Calculated properties

monoclinic (P21/c) HfO2 with Si on 12.5% of the cation sites, with the dopants filling adjacent cation planes in turn, normal to the polar phase's a axis, stress-free, Hf28Si4O64 cell by r2SCAN+rVV10 (remark: not checked against measurements) → direction-averaged optical permittivity 4.43
nitrogen-doped polar orthorhombic Hf0.5Zr0.5O2 (space group Pca2_1), N on 3.12% of anion sites, compensating V_O on 1.56% of O sites, zero stress, single Hf16Zr16O61N2 SQS, single domain, axis 1 ∥ long axis, axis 3 ∥ P (fluorite reference) by r2SCAN+rVV10 (remark: not checked against measurements) → elastic stiffness constant C11 394 GPa, elastic stiffness constant C22 399 GPa, elastic stiffness constant C33 402 GPa, elastic stiffness constant C23 135 GPa, elastic stiffness constant C13 120 GPa, elastic stiffness constant C12 155 GPa
dipolar dissociation (DD) channel e⁻ + CBr3I → Br⁻ + [CBr2I]⁺ + e⁻ (gas phase) by PBE0-D3(BJ)//ωB97X-D3(BJ) (remark: not checked against measurements) → 0 K thermochemical threshold energy 6.57 eV
SiH3SiH2* → SiH3* + SiH2* on Si-terminated NbSi2(10-12) by harmonic transition-state theory on r2SCAN+rVV10//rev-vdW-DF2 (remark: the same calculation in rev-vdW-DF2 missed its lab check on barriers; the surface itself rearranges; the barrier may be far too high, as the path may not begin at the reactant's lowest pose) → log10 kf(200 °C) in s⁻¹ 3.2, log10 kf(300 °C) in s⁻¹ 5.0, log10 kf(400 °C) in s⁻¹ 6.2, log10 of the reverse rate constant in s⁻¹ at 300 °C, per site at unit coverages 2.4
gas-phase reaction BiH2(OH) → BiH + H2O by PBE0-D3(BJ) (remark: not checked against measurements; spin-orbit coupling is treated only roughly) → reaction enthalpy at 298 K -7.1 kJ/mol, reaction entropy at 298 K and 1 bar 118 J/(mol K)
gas-phase electron–RuO2H collision process yielding the RuO2⁺ fragment ion, a neutral H atom and 2 free electrons by B2GP-PLYP-D3(BJ)//ωB97X-D3(BJ) (remark: not checked against measurements) → 0 K thermochemical threshold energy 12.73 eV
SiO2(101) (α-cristobalite, 4.9 single silanols/nm²), band of the O-H stretch of hydrogen-bonded OH bonded to Hf and Si (one mode per cell) at the reacting site before the step O-HfCl3* + N2H4 → O-HfCl2(NHNH2)* + HCl (earlier: HfCl4 binds at O-H and loses Cl as HCl), 1.6 nm² per periodic cell by rev-vdW-DF2 (remark: such values missed their lab check in r2SCAN+rVV10) → harmonic frequency ω 3392 cm⁻¹
4H-SiC [P63mc], Y on C's site, on the 2a site with 4 Si neighbours at a mean 1.89 Å by r2SCAN with HSE06 band edges (remark: less sure for a partly filled d or f shell; the host's gap may be too narrow; this method missed its lab check) → (+2/+1) charge transition level above the VBM 2.10 eV, (+2/+1) charge transition level below the CBM 1.04 eV, (+1/-1) charge transition level above the VBM 2.61 eV, (+1/-1) charge transition level below the CBM 0.53 eV
Ge_Al defect 4.2 Å beneath the Al/Ru-terminated (110) surface of RuAl by rev-vdW-DF2 → Ge height above the topmost atoms of the clean surface -4.22 Å, shift of Ge from its lattice site 0.00 Å, shortest Ge–Ru distance 2.55 Å, shortest Ge–Al distance 3.02 Å, Bader net atomic charge Q(Ge) 0.27 e, maximum atomic displacement d_max in the host 0.05 Å
short-circuited IrO2(101)/GaN(0001)/IrO2(101) capacitor with a wurtzite film and O-terminated electrodes, 8 cation monolayers, rutile-phase IrO2 epitaxially strained to the film, monodomain by PBEsol with a finer k-mesh on r2SCAN+rVV10 geometries (remark: the same calculation in r2SCAN+rVV10 missed its lab check; the electrode is strained by up to 5.6%; an interface reacted; includes any change in the interface's bonding) → change in electron Schottky barrier height on polarization reversal (P away from minus toward the electrode) -0.60 eV
titanium [P63/mmc, hexagonal], B atoms randomly occupying interstitial sites, defect-to-lattice-site ratio 12.0:100 by r2SCAN on PBEsol geometries (remark: the lattice partly rebuilt itself on relaxing; a cell changed shape, which a film might not allow) → approximate Ti share of the projected DOS at the Fermi level 99 %, approximate B share of the projected DOS at the Fermi level 1 %
the reaction CH2CHCHCH2O* → CH2CHCHCHO* + H* on Rh(111) by RPBE//rev-vdW-DF2 (remark: not checked against measurements) → reaction energy E_rxn, non-interacting separate adsorbates -0.54 eV
Ca1 Li1 Pb1 [P-6m2, hexagonal], structure optimized with r2SCAN by LAK → Fermi velocity averaged over the Fermi surface 5.02 ×10⁵ m/s
W(110) (clean surface), reaction Hf(NMe2)4 → C8H23HfN4* + H* (by C-H scission; Hf(NMe2)4 = tetrakis(dimethylamido)hafnium) at a full inhibitor layer of ethanethiol (bound by EtSH → C2H5S* + ½ H2; 6.1 per nm²), 1.48 nm² supercell, gas pressure 10 Pa by transition-state theory on rev-vdW-DF2//r2SCAN+rVV10 (remark: not checked against measurements; assumes that the H is carried off; other bonds change too; the inhibitors move aside, over an unknown barrier; with estimated vibrations) → log10 of the net turnover frequency in s⁻¹ at 150 °C, neglecting competing reactions -30.3, log10 of the net turnover frequency in s⁻¹ at 250 °C, neglecting competing reactions -25.8, log10 of the net turnover frequency in s⁻¹ at 350 °C, neglecting competing reactions -22.7
reduced-density amorphous InGaZnO4 (ρ = 5.53 g cm⁻³), Zn atom (bonded to 4 O; 3.29 Å from the defect) at an O vacancy holding two H (charge +2; as one H on metal and a hydroxyl; the missing O was bonded to 1 In, 1 Ga and 1 Zn; nearest metals Zn at 1.9 Å, In at 2.1 Å, Ga at 2.7 Å, Zn at 3.4 Å and Zn at 3.4 Å) by LAK on r2SCAN geometries (remark: such values missed their lab check; a learned potential made the glass) → ⁶⁷Zn quadrupolar coupling constant C_Q 29.1 MHz
gas-phase abstraction Ru(cymene)(tmm) + H → Ru(cyclo[C(CH(CH3)2)CHCHC(CH2)CHCH])(tmm) + H2, cymene: p-cymene, tmm: trimethylenemethane by PW6B95-D3(BJ)//ωB97X-D3(BJ) (remark: the same calculation in ωB97M-V missed its lab check on transition metals' reaction enthalpies) → enthalpy of reaction at 298 K -58.2 kJ/mol